First-principles data

Formula & Space group & Case & Theory & Remark & Result \\
\hline
pristine Cu(111) & - & recoil ejection of Cu from the surface, kick along the outward normal to the Cu atom, which has 9 Cu-Cu bonds to the surface and is outermost, 0.66 nm² cell at 0 K & r2SCAN meta-GGA & this method missed its lab check on differences between elements' cohesive energies & frozen-atom removal energy (to take neutral Cu far away with every atom frozen) 4.69 eV \\
substrate-free brookite-type TiO$_2$ film ((001) orientation, 6 cation layers) & - & indexed on a 9.2 × 5.4 × 5.1 Å cell, at -2% biaxial strain, bare & one-shot HSE06 on r2SCAN+rVV10 orbitals and geometries & not checked against measurements; one-shot gaps come out too wide in this compound; the k-mesh can miss a band edge & electron affinity (mean of both faces) 3.96 eV; calculated band gap (counting any surface states) 3.97 eV \\
the reaction Al(CH3)F2* → Al(CH3)F* + F* on Mo(111) & - & - & harmonic transition-state theory on rev-vdW-DF2 & this method missed its lab check on barriers & log10 of the forward rate constant in s⁻¹ (200 °C) 4.4; log10 of the forward rate constant in s⁻¹ (300 °C) 5.9; log10 of the forward rate constant in s⁻¹ (400 °C) 7.0; log10 of the backward rate constant in s⁻¹ (300 °C, per site at unit coverages) 10.2; log10 of the reaction probability per collision from the gas (300 °C) 0.0 \\
OH-covered monoclinic HfO$_2$(-111) (2.3 terminal OH nm⁻², 2.3 bridging OH nm⁻²) & - & band of the bend of OH bonded to two Hf (mixed with the bend of CH bonded to two C; the higher in wavenumber of 2 such; one mode per cell) at the reacting site after the step OH* + aniline → NHPh* + H2O, 1.3 nm² cell & r2SCAN+rVV10 & such values missed their lab check in r2SCAN+rVV10; the product may have lower forms & harmonic wavenumber 892 cm-1 \\
diamond cubic Si & Fd-3m & Ni on Si's site, in its lowest form at each charge & DD-r2SCAN & the spin is unsure & lowest principal value of the elastic dipole (positive if it expands the crystal) (charge -2, Fermi level at the valence band top) -6.8 eV; middle principal value of the elastic dipole (positive if it expands the crystal) (charge -2, Fermi level at the valence band top) -6.1 eV; highest principal value of the elastic dipole (positive if it expands the crystal) (charge -2, Fermi level at the valence band top) 1.2 eV \\
Mg$_2$Ni$_3$Si Laves phase & - & (0001) top surface, current along [11-20], single crystal with fully diffuse surfaces & r2SCAN + a Boltzmann size-effect model & not checked against measurements; its bulk resistivity comes from a calculation that missed its lab check & square-wire resistivity at 295 K (5 nm wide) 91.8 μΩ cm; square-wire resistivity at 295 K (10 nm wide) 58.6 μΩ cm; square-wire resistivity at 295 K (20 nm wide) 41.0 μΩ cm \\
phosphosilicate glass (PSG) with P:Si = 1:8 (Si$_{32}$P$_4$O$_{74}$ model) & - & one CO molecule, at one cell's bottleneck, centred 2.21 Å from the nearest atom of the undisturbed glass, closest contact O to O 2.53 Å & r2SCAN+rVV10 & not checked against measurements; the glass is a bond-switching model & barrier to permeation (highest point of the easiest path through the glass, relative to the free gas) 0.71 eV; barrier to diffusion (highest point of the easiest path through the glass, relative to the lowest site) 1.04 eV; zero-point correction to the barrier to permeation 0.05 eV \\
a-InGaZnO$_4$ at a low density of 5.53 g/cm³ & - & Ga atom (bonded to 4 O; 3.30 Å from the defect) at an O vacancy holding two H (charge 0; as two H on metals; the missing O was bonded to 4 In; nearest metals In at 2.1 Å, In at 2.3 Å, In at 2.3 Å, In at 2.5 Å and Zn at 3.5 Å) & LAK on r2SCAN geometries & such values missed their lab check; a learned potential made the glass; the structure isn't a minimum in HSE06 & quadrupole coupling C_Q of ⁷¹Ga 18.7 MHz \\